The (001) facet of Cu1 Nb1 Te2 [P2₁/m] (13.8 Å thin film) was studied in r2SCAN+SOC, where its DOS within ~0.2 eV of EF equals 0.283 states/eV per atom.

Within DFT (PBEsol), the (100) facet of Al1 Fe2 [I4/mmm] (5.7 Å thin film) is found to have a DOS within ~0.2 eV of EF of 0.755 states/eV per atom, a spin polarization ratio near the Fermi energy of -33.67 % and a maximum atom-resolved spin moment of 2.642 μB.

The (101̄0) facet of Fe2 Si1 [P6̄2m] (5.6 Å thin film) was studied in DFT (PBEsol), where its DOS within ~0.2 eV of EF equals 0.976 states/eV per atom, its spin polarization ratio near the Fermi energy equals -54.48 % and its maximum atom-resolved spin moment equals 2.408 μB.

The (100) facet of Ag3 Au1 La3 [Imm2] (9.3 Å thin film) was studied in optPBE-vdW, where its DOS within ~0.2 eV of EF equals 0.916 states/eV per atom.

The (010) facet of Pd1 Ru3 Si3 Zr2 [Amm2] (5.4 Å thin film) was studied in HSE06 hybrid DFT, where its DOS within ~0.2 eV of EF equals 0.576 states/eV per atom.

The (001) surface of Ra2AuO3 [Immm] (13.4 Å film) was studied in HSE06 hybrid DFT, where its DOS within ~0.2 eV of EF equals 0.060 states/eV per atom.

The (010) surface of WMoGe2Si2 [Amm2] (4.6 Å film) was studied in DFT-LDA (remark: doubtful), where its DOS within ~0.2 eV of EF equals 0.682 states/eV per atom.

Within HSE06 hybrid DFT, a (110) film of Al2 Ni1 Pt1 (approximately 8 Å thick) (remark: doubtful) is found to have a DOS within ~0.2 eV of EF of 0.306 states/eV per atom.

Within r2SCAN meta-GGA, a (100) film of CaRuCuSi2 (about 8 Å thick) is found to have a DOS within ~0.2 eV of EF of 0.576 states/eV per atom.

The (100) surface of Ag8Sn3 [C2/m] (4.5 Å film) was studied in optB88-vdW, where its DOS within ~0.2 eV of EF equals 0.430 states/eV per atom.

Within DFT-LDA, a (100) film of MnAl (about 8 Å thick (on the ordered crystal's own axes)) is found to have a DOS within ~0.2 eV of EF of 0.894 states/eV per atom, a spin polarization ratio near the Fermi energy of -32.96 % and a maximum atom-resolved spin moment of 2.470 μB.

Within r2SCAN meta-GGA, P1 Sc1 Zr2 [Cmcm] is found to have a DOS within ~0.2 eV of EF of 0.928 states/eV per atom.

Within DFT-LDA, a (001) film of Al2 Ni1 Sc1 (approximately 13 Å thick) (remark: doubtful: the average over energy may be far from the value at the Fermi level itself, and can even change the other way) is found to have a DOS within ~0.2 eV of EF of 0.585 states/eV per atom.

The (100) surface of MoRu2Ni [Imm2] (4.1 Å film) was studied in r2SCAN meta-GGA (remark: doubtful), where its DOS within ~0.2 eV of EF equals 1.173 states/eV per atom.

Within r2SCAN+rVV10, the (110) surface of Ba3Au [Cmcm] (12.6 Å film) is found to have a DOS within ~0.2 eV of EF of 1.247 states/eV per atom.

The (010) facet of Al3 Zn1 [C2/m] (8.4 Å thin film) was studied in vdW-DF3-opt1, where its DOS within ~0.2 eV of EF equals 0.418 states/eV per atom.

Within DFT (PBEsol), the (100) facet of Ge4 Ir1 Rh1 [I4₁/amd] (8.3 Å thin film) is found to have a DOS within ~0.2 eV of EF of 0.545 states/eV per atom.

The (010) facet of Ag1 Fe1 Y3 [P2₁/m] (7.6 Å thin film) was studied in vdW-DF2, where its DOS within ~0.2 eV of EF equals 1.077 states/eV per atom.

Within r2SCAN+rVV10, the (100) surface of LaNi2Si2 [P4/nmm] (6.1 Å film) is found to have a DOS within ~0.2 eV of EF of 0.615 states/eV per atom.

The (010) facet of Al2 Ga1 Rh1 Sc3 Sn2 [Amm2] (17.9 Å thin film) was studied in HSE06 hybrid DFT, where its DOS within ~0.2 eV of EF equals 0.277 states/eV per atom.

Fe1 Ga1 V1 [I4mm] was studied in HSE03, where its DOS within ~0.2 eV of EF equals 0.367 states/eV per atom and its Fermi-surface average of vF equals 2.877 10⁵ m/s.

Within r2SCAN+rVV10, the (101) facet of ordered Hf₀.₈Zr₀.₂Co [P4/mmm] (9.2 Å thin film) is found to have a DOS within ~0.2 eV of EF of 0.520 states/eV per atom, a spin polarization ratio near the Fermi energy of 30.84 % and a maximum atom-resolved spin moment of 1.449 μB.

The (101̄0) facet of Al3 Cu1 Si2 Zr3 [P6̄2m] (17.4 Å thin film) was studied in r2SCAN meta-GGA, where its DOS within ~0.2 eV of EF equals 0.466 states/eV per atom.

Within DFT (PBEsol), the (010) surface of NiCu2Al2 [Cm] (7.1 Å film) (remark: doubtful) is found to have a DOS within ~0.2 eV of EF of 0.352 states/eV per atom.

The (101) facet of Pt1 Rh4 Ti5 [P4/mmm] (11.4 Å thin film) was studied in DFT (PBEsol), where its DOS within ~0.2 eV of EF equals 1.064 states/eV per atom.

Ga1 Nb1 [I4₁/amd] was studied in r2SCAN+D3(BJ)-ATM, where its DOS within ~0.2 eV of EF equals 0.260 states/eV per atom.

A (001) film of Pt5Ni4 (about 8 Å thick ({210} on the underlying cubic axes), with Cu for the outermost Ni) was studied in DFT (PBEsol), where its DOS within ~0.2 eV of EF equals 1.438 states/eV per atom, its spin polarization ratio near the Fermi energy equals -27.67 % and its maximum atom-resolved spin moment equals 0.620 μB.

A (001) film of Fe2 Ir5 Ni2 (~11 Å thick, indexed on the ordered crystal's axes, outermost Fe replaced by Ru) was studied in HSE06 hybrid DFT, where its DOS within ~0.2 eV of EF equals 0.591 states/eV per atom, its spin polarization ratio near the Fermi energy equals 2.31 % and its maximum atom-resolved spin moment equals 3.459 μB.

The (110) facet of Ca1 Zn5 Zr4 [P4/mmm] (7.1 Å thin film) was studied in vdW-DF-C09, where its DOS within ~0.2 eV of EF equals 1.031 states/eV per atom.

Within DFT-LDA, a (110) film of Ag2 Cu1 Mg1 (about 11 Å thick, with lithium in place of the outermost silver) (remark: doubtful) is found to have a DOS within ~0.2 eV of EF of 0.432 states/eV per atom.

Within DFT (PBEsol), the (100) surface of LaCuNiGe2 [P4/nmm] (6.3 Å film) is found to have a DOS within ~0.2 eV of EF of 0.777 states/eV per atom.

A (110) film of Te1 Zr1 (approximately 10 Å thick) was studied in r2SCAN meta-GGA, where its DOS within ~0.2 eV of EF equals 0.682 states/eV per atom.